First-principles data

Q: What does r²SCAN give for the sodium mercury fluoride Na3HgF6 (#146) (remark: doubtful: the average over energy may be far from the value at the Fermi level itself, and can even change the other way)?
A: The DOS within ~0.4 eV of E_F is 0.549 states/eV per atom.

Q: What does GGA-PBEsol give for Fe substituting for Cu (4-fold site) in SrCu7O12 (Im-3) (1 in 14)?
A: The DOS within ~0.4 eV of E_F is 0.531 states/eV per atom, the spin polarisation near the Fermi level is -0.08 %, the cell spin magnetic moment is 3.434 μB and the largest local spin magnetic moment μ_spin is 2.779 μB.

Q: What does PBEsol+U give for AmRbCO5 (#194) (remark: doubtful)?
A: The DOS within ~0.4 eV of E_F is 0.034 states/eV per atom and the spin polarisation near the Fermi level is 100 %.

Q: What does r²SCAN give for a neutral Ga vacancy in Zr4GaSb (P4/mcc) (24-atom cell)?
A: The DOS within ~0.4 eV of E_F is 0.638 states/eV per atom.

Q: What does r²SCAN give for a C_{N} center (next to 3 Ti and 3 V) in zirconium titanium vanadium nitride ZrTiVN3 (#156) (1 of 12 replaced)?
A: The DOS within ~0.4 eV of E_F is 0.448 states/eV per atom.

Q: What does r2SCAN+SOC give for La2PtCu3Al4 intermetallic (#115)?
A: The DOS within ~0.4 eV of E_F is 0.595 states/eV per atom.

Q: What does HISS give for an Y_{Au} center in body-centered cubic Au (1 of 32 replaced)?
A: The DOS within ~0.4 eV of E_F is 0.211 states/eV per atom.

Task: estimate the r2SCAN+D3(BJ) result for a V_{Pt}× center (next to 6 Se) in platinum selenide Pt2Se3 (#12) (supercell size: 30 atoms).
Answer: DOS within ~0.4 eV of E_F 0.439 states/eV per atom

Task: estimate the HSE result for Pb substituting for Sn in D019 Ti3Sn (P63/mmc) (16.7% Pb).
Answer: DOS within ~0.4 eV of E_F 0.772 states/eV per atom

Task: estimate the GGA-PBEsol result for WSiC2 (R3m).
Answer: DOS within ~0.4 eV of E_F 0.368 states/eV per atom

Task: estimate the WC result for Zr6CoSn2 (P-62m).
Answer: DOS within ~0.4 eV of E_F 1.073 states/eV per atom

Q: What does revTPSS give for PtPdSi (P4/nmm)?
A: The DOS within ~0.4 eV of E_F is 0.218 states/eV per atom.

Task: estimate the HSE result for a Na_{Ru} center in rutile-type RuO2 (1 of 8 replaced).
Answer: DOS within ~0.4 eV of E_F 0.260 states/eV per atom

Q: What does r²SCAN give for Br substituting for S (4-fold site) in V3S4 (P63/m) (1 in 16)?
A: The DOS within ~0.4 eV of E_F is 0.453 states/eV per atom.

Task: estimate the HSE result for a Cd_{Sb} center (9-fold site) in Ti2SiSb3 (#115) (1 of 12 replaced) (remark: doubtful: the average over energy may be far from the value at the Fermi level itself, and can even change the other way).
Answer: DOS within ~0.4 eV of E_F 0.329 states/eV per atom

Task: estimate the GAM result for an I_{Se} center in hafnium platinum selenide Hf6PtSe2 (#157) (1 of 12 replaced).
Answer: DOS within ~0.4 eV of E_F 0.638 states/eV per atom

Q: What does HSE give for a neutral C interstitial in Cr3N2 (R-3c) (40-atom cell) (remark: doubtful: the average over energy may be far from the value at the Fermi level itself, and can even change the other way)?
A: The DOS within ~0.4 eV of E_F is 0.610 states/eV per atom.

Task: estimate the HSE result for a Cu_{Ta} center in alpha-Ta2C (1 of 18 replaced).
Answer: DOS within ~0.4 eV of E_F 0.204 states/eV per atom

Q: What does DFT-LDA give for a Ne_{i}× center in hafnium tantalum germanide Hf3Ta2Ge3 (#193) (supercell size: 32 atoms)?
A: The DOS within ~0.4 eV of E_F is 0.524 states/eV per atom.

Task: estimate the GGA-PBEsol result for MgPt3 intermetallic (#139).
Answer: DOS within ~0.4 eV of E_F 0.684 states/eV per atom

Q: What does r²SCAN give for a Co_{Ni} center in magnesium nickel oxide MgNi2O4 (#63) (1 of 12 replaced)?
A: The DOS within ~0.4 eV of E_F is 0.193 states/eV per atom, the spin polarisation near the Fermi level is 86.12 %, the cell spin magnetic moment is 11 μB and the largest local spin magnetic moment μ_spin is 1.090 μB.

Task: estimate the GGA-PBEsol result for Br substituting for B (6-fold site) in Ru2B3 (P63/mmc) (1 in 24).
Answer: DOS within ~0.4 eV of E_F 0.378 states/eV per atom

Q: What does TM give for an As_{Sb} center in filled skutterudite Fe4CaSb12 (1 of 24 replaced)?
A: The DOS within ~0.4 eV of E_F is 0.581 states/eV per atom, the spin polarisation near the Fermi level is -56.60 %, the cell spin magnetic moment is 3.953 μB and the largest local spin magnetic moment μ_spin is 0.636 μB.

Task: estimate the r²SCAN result for a V_{Zr}× center (site 2 of 3) in zirconium chromium aluminum carbide Zr3CrAl2C2 (#156) (supercell size: 32 atoms).
Answer: DOS within ~0.4 eV of E_F 0.494 states/eV per atom, spin polarisation near the Fermi level 2.79 %, cell spin magnetic moment 6.739 μB and largest local spin magnetic moment μ_spin 2.179 μB

Q: What does r²SCAN give for Si substituting for Au in L12 AuCu3 (Pm-3m) (1 in 8)?
A: The DOS within ~0.4 eV of E_F is 0.287 states/eV per atom.

Q: What does GGA-PBEsol give for K2NiF4-type MoSr2O4?
A: The DOS within ~0.4 eV of E_F is 0.361 states/eV per atom.

Q: What does HISS give for a Pt_{Pd}× center (site 3 of 7) in PtPd14Cu intermetallic (#38) (supercell size: 48 atoms)?
A: The DOS within ~0.4 eV of E_F is 1.018 states/eV per atom.

Q: What does HSE give for a Ni_{B}× center in nickel boride Ni2B (#225) (supercell size: 24 atoms)?
A: The DOS within ~0.4 eV of E_F is 0.332 states/eV per atom.

Q: What does r²SCAN give for Mg7Zn2Al2 intermetallic (#12)?
A: The DOS within ~0.4 eV of E_F is 0.351 states/eV per atom.

Q: What does GGA-PBEsol give for the titanium gallium nitride Ti10Ga6N (#162)?
A: The DOS within ~0.4 eV of E_F is 0.915 states/eV per atom, the G_H is 72.69 GPa, the modulus of elasticity (Hill average) is 185.0 GPa, the second-order elastic constant C11 is 248.3 GPa, the second-order elastic constant C12 is 105.9 GPa and the second-order elastic constant C13 is 86.69 GPa.

Task: estimate the HSE result for Ag8Sn (I4/mmm).
Answer: DOS within ~0.4 eV of E_F 0.236 states/eV per atom

Task: estimate the GGA-PBEsol result for a N_{Te} center in palladium telluride PdTe2 (#164) (1 of 18 replaced).
Answer: DOS within ~0.4 eV of E_F 0.478 states/eV per atom